DFT results

compound	theory	remark	refractive index at 1550 nm
amorphous germanium-tellurium-selenium (17 at.% Ge, 28 at.% Te and 55 at.% Se)	r2SCAN with HSE06's shift	a learned potential made the glass	3.005